Relaxed structures from a DFT study of Nb at the coincidence interface of Mo(110) with two sheets of graphene

They can include metastable forms and reference structures, such as a clean host or a free molecule. Learned potentials proposed many of the starting structures, and made any amorphous part.

A slab (C88Mo96), relaxed in r2SCAN+rVV10 with the first 60 atoms held:
184
Lattice="1.8149 10.2666 0 -9.9819 5.1333 0 0 0 30.06" pbc="T T F"
C -5.473 10.73 9.573
C -4.086 11.024 9.614
C -4.894 8.398 9.722
C -5.863 9.403 9.737
C -6.438 11.729 9.739
C -3.52 8.694 9.757
C -3.122 10.023 9.778
C -3.699 12.345 9.825
C -6.036 13.057 9.795
C -4.665 13.352 9.801
C -5.284 7.086 10
C -2.564 7.698 10.038
C -6.088 4.4 10.061
C -4.325 6.07 10.112
C -2.96 6.374 10.145
C -7.204 9.109 10.107
C -1.772 10.313 10.148
C -7.791 11.437 10.077
C -6.99 14.052 10.092
C -4.173 2.376 10.19
C -4.732 4.732 10.185
C -8.411 5.111 10.191
C -7.046 5.419 10.156
C -6.639 6.76 10.165
C 1.209 7.289 10.248
C -1.184 7.99 10.241
C -8.188 10.099 10.226
C -3.769 3.719 10.337
C -2.386 4.034 10.342
C 0.403 4.657 10.347
C -1.989 5.363 10.343
C -0.193 6.996 10.321
C -8.987 7.451 10.337
C -7.604 7.77 10.289
C -0.783 9.33 10.274
C -1.373 11.651 10.318
C -8.371 13.76 10.276
C -1.795 1.696 10.385
C 0.005 3.324 10.447
C -0.593 5.658 10.414
C -9.383 6.122 10.379
C 0.618 9.624 10.358
C -0.797 0.695 10.466
C -1.396 3.029 10.454
Mo -7.962 4.524 12.526
Mo -5.227 4.489 12.514
Mo -3.43 7.044 12.519
Mo -6.158 7.075 12.505
Mo -7.042 9.609 12.515
Mo -7.939 12.18 12.54
Mo -2.529 12.222 12.537
Mo -1.604 1.899 12.626
Mo -2.489 4.467 12.597
Mo 0.206 4.518 12.61
Mo -8.897 7.095 12.6
Mo -0.707 7.073 12.592
Mo -4.327 9.641 12.594
Mo -1.64 9.649 12.56
Mo 1.114 9.608 12.603
Mo -5.235 12.199 12.588
C -4.258 9.867 6.482
C -6.615 10.566 6.52
C -5.239 10.874 6.468
C -6.035 8.233 6.648
C -4.662 8.537 6.557
C -7.015 9.239 6.635
C -1.907 9.168 6.628
C -2.884 10.175 6.562
C -7.593 11.573 6.585
C -4.836 12.204 6.55
C -7.19 12.903 6.626
C -5.816 13.208 6.634
C 1.019 6.132 6.696
C 0.041 7.139 6.712
C -3.683 7.533 6.66
C -2.309 7.838 6.658
C 0.442 8.468 6.721
C -0.536 9.475 6.736
C -2.484 11.502 6.678
C -3.465 12.508 6.669
C -8.166 13.907 6.743
C -4.881 3.565 6.816
C -7.231 4.265 6.777
C -5.859 4.572 6.822
C 0.619 4.807 6.817
C -5.457 5.902 6.826
C -4.084 6.21 6.8
C -1.333 6.833 6.752
C -6.434 6.91 6.797
C -8.382 8.935 6.806
C -0.578 0.837 6.949
C -2.933 1.539 6.856
C -3.511 3.873 6.923
C -0.753 4.503 6.934
C -9.581 4.965 6.869
C -3.107 5.204 6.898
C -8.207 5.271 6.872
C -1.733 5.509 6.876
C -7.805 6.602 6.893
C -8.783 7.609 6.93
C -0.137 10.8 6.861
C -0.175 2.167 7.002
C -2.532 2.866 6.965
C -1.156 3.174 7.008
Mo -6.164 3.215 14.708
Mo -3.447 3.212 14.74
Mo -7.05 5.778 14.701
Mo -4.333 5.789 14.698
Mo -2.513 8.336 14.733
Mo 0.204 8.344 14.741
Mo -7.935 8.355 14.732
Mo -5.224 8.352 14.702
Mo -8.848 10.924 14.735
Mo -6.143 10.929 14.714
Mo -3.435 10.903 14.724
Mo -0.723 10.904 14.747
Mo -7.059 13.487 14.734
Mo -0.7 3.216 14.78
Mo -9.772 5.78 14.768
Mo -1.61 5.783 14.761
Mo -1.616 1.932 16.972
Mo -7.956 4.495 16.957
Mo -5.245 4.502 16.955
Mo -2.526 4.503 16.963
Mo 0.214 4.498 16.97
Mo -8.859 7.061 16.963
Mo -6.141 7.063 16.954
Mo -3.431 7.068 16.955
Mo -0.698 7.061 16.969
Mo -7.048 9.631 16.96
Mo -4.335 9.632 16.953
Mo -1.614 9.628 16.967
Mo 1.109 9.633 16.971
Mo -7.958 12.2 16.964
Mo -5.238 12.198 16.954
Mo -2.525 12.2 16.964
Mo -6.149 3.218 19.192
Mo -3.429 3.216 19.193
Mo -0.702 3.215 19.19
Mo -9.775 5.782 19.191
Mo -7.053 5.782 19.192
Mo -4.333 5.782 19.191
Mo -1.611 5.781 19.19
Mo -7.957 8.348 19.193
Mo -5.238 8.347 19.191
Mo -2.519 8.349 19.189
Mo 0.205 8.348 19.196
Mo -8.866 10.914 19.197
Mo -6.144 10.914 19.19
Mo -3.428 10.916 19.191
Mo -0.706 10.916 19.198
Mo -7.053 13.481 19.19
Mo -1.61 1.931 21.426
Mo -7.961 4.5 21.426
Mo -5.241 4.498 21.426
Mo -2.517 4.497 21.426
Mo 0.205 4.499 21.426
Mo -8.869 7.066 21.427
Mo -6.146 7.065 21.425
Mo -3.425 7.063 21.425
Mo -0.703 7.066 21.427
Mo -7.053 9.63 21.425
Mo -4.331 9.631 21.424
Mo -1.611 9.633 21.427
Mo 1.113 9.631 21.428
Mo -7.961 12.197 21.427
Mo -5.24 12.199 21.425
Mo -2.519 12.2 21.426
Mo -6.148 3.216 23.556
Mo -3.425 3.216 23.554
Mo -0.702 3.215 23.555
Mo -9.777 5.782 23.555
Mo -7.055 5.78 23.555
Mo -4.331 5.783 23.555
Mo -1.61 5.782 23.554
Mo -7.961 8.347 23.554
Mo -5.238 8.348 23.556
Mo -2.519 8.35 23.555
Mo 0.205 8.348 23.555
Mo -8.869 10.913 23.554
Mo -6.145 10.914 23.555
Mo -3.426 10.916 23.555
Mo -0.703 10.916 23.554
Mo -7.053 13.48 23.556

A slab (C88Mo96Nb, net moment 4.1 μB), relaxed in r2SCAN+rVV10 with the first 60 atoms held:
185
Lattice="1.8149 10.2666 0 -9.9819 5.1333 0 0 0 30.06" pbc="T T F"
C -5.473 10.73 9.573
C -4.086 11.024 9.614
C -4.894 8.398 9.722
C -5.863 9.403 9.737
C -6.438 11.729 9.739
C -3.52 8.694 9.757
C -3.122 10.023 9.778
C -3.699 12.345 9.825
C -6.036 13.057 9.795
C -4.665 13.352 9.801
C -5.284 7.086 10
C -2.564 7.698 10.038
C -6.088 4.4 10.061
C -4.325 6.07 10.112
C -2.96 6.374 10.145
C -7.204 9.109 10.107
C -1.772 10.313 10.148
C -7.791 11.437 10.077
C -6.99 14.052 10.092
C -4.173 2.376 10.19
C -4.732 4.732 10.185
C -8.411 5.111 10.191
C -7.046 5.419 10.156
C -6.639 6.76 10.165
C 1.209 7.289 10.248
C -1.184 7.99 10.241
C -8.188 10.099 10.226
C -3.769 3.719 10.337
C -2.386 4.034 10.342
C 0.403 4.657 10.347
C -1.989 5.363 10.343
C -0.193 6.996 10.321
C -8.987 7.451 10.337
C -7.604 7.77 10.289
C -0.783 9.33 10.274
C -1.373 11.651 10.318
C -8.371 13.76 10.276
C -1.795 1.696 10.385
C 0.005 3.324 10.447
C -0.593 5.658 10.414
C -9.383 6.122 10.379
C 0.618 9.624 10.358
C -0.797 0.695 10.466
C -1.396 3.029 10.454
Mo -7.962 4.524 12.526
Mo -5.227 4.489 12.514
Mo -3.43 7.044 12.519
Mo -6.158 7.075 12.505
Mo -7.042 9.609 12.515
Mo -7.939 12.18 12.54
Mo -2.529 12.222 12.537
Mo -1.604 1.899 12.626
Mo -2.489 4.467 12.597
Mo 0.206 4.518 12.61
Mo -8.897 7.095 12.6
Mo -0.707 7.073 12.592
Mo -4.327 9.641 12.594
Mo -1.64 9.649 12.56
Mo 1.114 9.608 12.603
Mo -5.235 12.199 12.588
Nb -9.491 6.261 4.963
C -4.365 9.684 6.486
C -2.992 9.992 6.548
C -6.719 10.382 6.549
C -5.346 10.689 6.468
C -4.943 12.021 6.528
C -4.767 8.355 6.59
C -2.016 8.985 6.624
C -7.699 11.387 6.606
C -3.571 12.327 6.641
C -7.297 12.716 6.618
C -5.92 13.022 6.616
C 0.913 5.95 6.738
C -0.068 6.956 6.738
C -3.788 7.35 6.693
C -2.418 7.655 6.679
C -6.135 8.052 6.702
C 0.333 8.282 6.722
C -7.118 9.059 6.69
C -0.649 9.291 6.725
C -2.593 11.321 6.653
C -8.277 13.712 6.725
C -4.986 3.382 6.802
C -7.329 4.075 6.771
C -5.96 4.387 6.824
C -4.187 6.027 6.836
C -6.527 6.728 6.85
C -1.441 6.653 6.787
C -0.259 10.615 6.849
C -1.231 11.624 6.846
C -3.618 3.69 6.933
C 0.515 4.63 6.88
C -3.213 5.021 6.929
C -8.302 5.079 6.893
C -1.84 5.329 6.921
C -5.557 5.717 6.859
C -7.897 6.417 6.944
C -8.482 8.765 6.866
C -7.873 15.04 6.863
C -0.697 0.651 6.968
C -2.644 2.685 6.978
C -1.275 3.002 7.046
C -0.862 4.326 6.989
C -8.884 7.433 6.984
C -0.29 1.991 7.051
Mo -6.163 3.215 14.708
Mo -3.447 3.212 14.74
Mo -7.05 5.777 14.701
Mo -4.333 5.789 14.697
Mo -2.513 8.336 14.732
Mo 0.204 8.344 14.741
Mo -7.935 8.355 14.732
Mo -5.224 8.352 14.702
Mo -8.848 10.924 14.735
Mo -6.143 10.929 14.714
Mo -3.435 10.903 14.724
Mo -0.723 10.904 14.747
Mo -7.059 13.488 14.734
Mo -0.7 3.216 14.78
Mo -9.772 5.78 14.768
Mo -1.61 5.782 14.76
Mo -1.616 1.932 16.972
Mo -7.956 4.495 16.957
Mo -5.245 4.502 16.955
Mo -2.526 4.503 16.963
Mo 0.214 4.498 16.97
Mo -8.859 7.061 16.963
Mo -6.141 7.063 16.954
Mo -3.431 7.068 16.955
Mo -0.698 7.061 16.969
Mo -7.048 9.631 16.96
Mo -4.335 9.632 16.953
Mo -1.614 9.628 16.967
Mo 1.109 9.633 16.971
Mo -7.958 12.2 16.964
Mo -5.238 12.198 16.954
Mo -2.525 12.2 16.964
Mo -6.149 3.218 19.192
Mo -3.429 3.216 19.193
Mo -0.702 3.215 19.19
Mo -9.775 5.781 19.191
Mo -7.053 5.782 19.192
Mo -4.333 5.782 19.191
Mo -1.611 5.781 19.19
Mo -7.957 8.348 19.193
Mo -5.238 8.346 19.191
Mo -2.519 8.349 19.189
Mo 0.205 8.348 19.196
Mo -8.866 10.914 19.196
Mo -6.144 10.914 19.19
Mo -3.428 10.916 19.191
Mo -0.706 10.916 19.198
Mo -7.053 13.481 19.19
Mo -1.61 1.931 21.426
Mo -7.961 4.5 21.426
Mo -5.241 4.498 21.426
Mo -2.517 4.497 21.426
Mo 0.205 4.499 21.426
Mo -8.869 7.066 21.427
Mo -6.146 7.065 21.425
Mo -3.425 7.063 21.425
Mo -0.703 7.066 21.427
Mo -7.053 9.629 21.425
Mo -4.331 9.631 21.424
Mo -1.61 9.633 21.427
Mo 1.113 9.631 21.428
Mo -7.961 12.197 21.427
Mo -5.24 12.199 21.425
Mo -2.519 12.2 21.426
Mo -6.148 3.216 23.556
Mo -3.425 3.216 23.554
Mo -0.702 3.215 23.555
Mo -9.777 5.782 23.555
Mo -7.055 5.78 23.555
Mo -4.331 5.783 23.555
Mo -1.61 5.781 23.554
Mo -7.961 8.347 23.554
Mo -5.239 8.348 23.556
Mo -2.519 8.35 23.555
Mo 0.205 8.348 23.554
Mo -8.868 10.914 23.554
Mo -6.145 10.914 23.555
Mo -3.426 10.916 23.555
Mo -0.703 10.916 23.554
Mo -7.053 13.481 23.556
